compound & symmetry & measured & method & remark & result \\
\hline
TiFe2Pt9 & P4/mmm & - & r²SCAN+SOC & - & MAE density 0.89 MJ/m³; E_MCA 0.50 meV per magnetic atom \\
brannerite-type MgV2O6 & - & formation enthalpy -526.19 kcal/mol, or -2.5353 eV/atom (298 K) & r²SCAN0 & - & ΔHf -2.66 eV per atom \\
RhPd8Cu2 & C2/m & - & r²SCAN+SOC & - & MAE density 0.20 MJ/m³; E_MCA 0.19 meV per magnetic atom; magnetocrystalline anisotropy field μ₀H_A 2.2 T; κ (magnetic hardness) 2.24; upper bound on (BH)_max 10 kJ/m³ \\
NaSnN & P63mc & - & r²SCAN & signs depend on the cell's orientation & second-order NLO tensor element d31 -10.6 pm/V; second-order NLO tensor element d33 7.73 pm/V \\
Ag2AuZn & I4/mmm & - & r²SCAN & - & principal component of the electric field gradient at the gold site 1.71 ×10²¹ V/m²; ηQ(Au) 0.00; magnitude of the Au quadrupole coupling constant 22.6 MHz; highest pure quadrupole resonance frequency of gold 11.3 MHz \\
Ni5SbP & P4/mmm & - & r²SCAN & - & shear modulus 66.3 GPa; elastic modulus 178 GPa; transverse contraction ratio 0.35; universal anisotropy 0.02; K/G 2.90 \\
BaLa2TiN4 & Cmcm & - & HSE06+SOC & - & S_undoped(900 K) -921 uV/K \\
SrHgNiF6 & P-31c & - & r²SCAN+U & - & magnitude of the Hg quadrupole coupling constant 115 MHz; highest pure quadrupole resonance frequency of mercury 57.5 MHz; principal component of the electric field gradient at the nickel site -0.019 ×10²¹ V/m²; magnitude of the Ni quadrupole coupling constant 0.075 MHz; highest pure quadrupole resonance frequency of nickel 0.037 MHz \\
cubic Bi2Sn2O7(110) with a cubic CdS(110) overlayer & - & - & r²SCAN+rVV10 with HSE06 band edges & this method missed its lab check & Ec(CdS) - Ec(Bi2Sn2O7) -0.31 eV \\
V6FeCo & P4/mmm & - & r²SCAN+SOC & - & Fe orbital moment for magnetization along the c axis 0.031 Bohr magnetons; Co orbital moment for magnetization along the c axis 0.020 Bohr magnetons; orbital magnetic moment of iron with spins along the a axis 0.031 Bohr magnetons; orbital magnetic moment of cobalt with spins along the a axis 0.020 Bohr magnetons \\
Cs2Ni2US4 & C2/m & - & r²SCAN & - & uranium 5f band centre (filled states only, Fermi level at zero) -0.92 eV; electron occupation of the 3p subshell per sulfur atom 4.8; sulfur 3p band centre (filled states only, Fermi level at zero) -4.00 eV \\
ZnAl4As4Se & R3m & - & HSE06+SOC & - & intrinsic a-axis conductivity normalised by the relaxation time τ at 900 K 2.5e-05 ×10¹⁸ per Ω m s; intrinsic c-axis conductivity per unit relaxation time (σc/τ) at T = 900 K 9.3e-06 ×10¹⁸ per Ω m s \\